Calculated properties

B1 N5 Sr2 (space group C2/m, no. 12) by DFT-HSE06 → calculated min. direct gap 3.77 eV
Ac3 K1 S7 Sn1 (space group P6<sub>3</sub>, no. 173) by r2SCANh → calculated min. direct gap 3.39 eV, calculated electronic band gap E<sub>g</sub> with SOC included 3.22 eV, density 5.55 g/cm³, energy relative to competing phases 53 meV/atom
Cs1 Rb2 Se2 Tl1 (space group P2<sub>1</sub>/m, no. 11) by DFT-HSE06 → calculated min. direct gap 2.65 eV
As1 B1 Te3 (space group Pc, no. 7) by r2SCAN+rVV10 → calculated min. direct gap 1.56 eV